## *CH2NH → *CH2 + *NH on the Al-terminated (100) facet of NiAl
harmonic transition-state theory on r²SCAN+rVV10//rev-vdW-DF2 results
remark: the same calculation in rev-vdW-DF2 missed its lab check on barriers
log10 of the forward rate constant in s⁻¹ at 200 °C: -1.6
log10 of the forward rate constant in s⁻¹ at 300 °C: 1.1
log10 of the forward rate constant in s⁻¹ at 400 °C: 3.1
base-10 logarithm of the per-site reverse rate constant in s⁻¹ at 300 °C and unit coverages: -3.0
base-10 logarithm of the reactive sticking coefficient at 300 °C: 0.0

## the reaction Ru(acac)3* → Ru(acac)2* + acac* on Al-terminated RuAl(100) precovered with 4.3 C2H5 per nm², 1.61 nm² cell, acac: acetylacetonate
harmonic transition-state theory on RPBE//rev-vdW-DF2 results
remark: a lower path may have been missed; only an estimate, as no saddle converged; may be too fast, as any rise to the separated fragments isn't counted; the reactant is unbound in this method, so this means little
log10 of the forward rate constant in s⁻¹ at 200 °C: -7.6
log10 of the forward rate constant in s⁻¹ at 300 °C: -4.0
log10 of the forward rate constant in s⁻¹ at 400 °C: -1.5

## loss of the cyclo-CH2CHCHCHCHCH ligand from Ru(cyclo-CH2CHCHCHCHCH)(C6H6)* to the Ru(10-15) surface, leaving Ru(C6H6)*
harmonic transition-state theory on r²SCAN+rVV10//rev-vdW-DF2 results
remark: the same calculation in rev-vdW-DF2 missed its lab check on barriers; an adsorbate's ring lies on the surface, and has nearly left its metal
log10 of the forward rate constant in s⁻¹ at 200 °C: 7.1
log10 of the forward rate constant in s⁻¹ at 300 °C: 8.2
log10 of the forward rate constant in s⁻¹ at 400 °C: 8.9

## surface step Ta(CH3)3Cl2* + Al* → Ta(CH3)3Cl* + AlCl* on the Al-terminated Al3Ta(110) surface carrying 17.2 preadsorbed Al per nm², in-plane cell area 1.4 nm²
harmonic transition-state theory on r²SCAN+rVV10//rev-vdW-DF2 results
remark: the same calculation in rev-vdW-DF2 missed its lab check on clean surfaces' barriers; a lower path, on which other bonds change too, may exist; may be too fast, as any rise to the separated fragments isn't counted
log10 of the forward rate constant in s⁻¹ at 200 °C, per site at unit coverages: 6.6
log10 of the forward rate constant in s⁻¹ at 300 °C, per site at unit coverages: 7.4
log10 of the forward rate constant in s⁻¹ at 400 °C, per site at unit coverages: 8.0

## SiHCl3* → SiCl3* + H* on the Si-terminated Mo3Si(110) surface with 3.0 CO/nm² preadsorbed, in-plane cell area 1.35 nm²
harmonic transition-state theory on r²SCAN+rVV10//rev-vdW-DF2 results
remark: the same calculation in rev-vdW-DF2 missed its lab check on clean surfaces' barriers; may be too fast, as any rise to the separated fragments isn't counted
log10 of the forward rate constant in s⁻¹ at 200 °C: 11.4
log10 of the forward rate constant in s⁻¹ at 300 °C: 11.5
log10 of the forward rate constant in s⁻¹ at 400 °C: 11.6

## F loss from MoF3* to give MoF2* and F* on the Si-terminated (10-11) facet of hexagonal-phase MoSi2
harmonic transition-state theory on RPBE//rev-vdW-DF2 results
remark: the surface itself rearranges; a bond is so stretched that an adsorbate may be little more than its pieces; the saddle has no imaginary mode on a rigid slab; the path may not begin at the reactant's pose
log10 of the forward rate constant in s⁻¹ at 200 °C: 11.0
log10 of the forward rate constant in s⁻¹ at 300 °C: 11.3
log10 of the forward rate constant in s⁻¹ at 400 °C: 11.4

## SiH3CH3* → SiH2CH3* + H* on Si-terminated tetragonal WSi2(112) with 14.5 preadsorbed Si atoms/nm², in-plane cell area 1.24 nm²
harmonic transition-state theory on rev-vdW-DF2 results
remark: this method missed its lab check on clean surfaces' barriers; the surface itself rearranges; the layer rearranges into a lower form than its reference; an adsorbed state may be short-lived; the search may have missed a lower arrangement of the layer
log10 of the forward rate constant in s⁻¹ at 200 °C: 7.6
log10 of the forward rate constant in s⁻¹ at 300 °C: 8.2
log10 of the forward rate constant in s⁻¹ at 400 °C: 8.6

## dissociation of adsorbed Ir(CH2CHCH) into adsorbed Ir and adsorbed CH2CHCH on Al/Ir-terminated IrAl(110) precovered with 5.9 Al(CH3)/nm², in-plane cell area 1.02 nm²
harmonic transition-state theory on RPBE//rev-vdW-DF2 results
remark: the layer rearranges into a higher form than its reference, and a lower one may exist; an adsorbed state may be short-lived; the saddle is mainly another motion than the bond's breaking
log10 of the forward rate constant in s⁻¹ at 200 °C: -7.4
log10 of the forward rate constant in s⁻¹ at 300 °C: -3.7
log10 of the forward rate constant in s⁻¹ at 400 °C: -1.0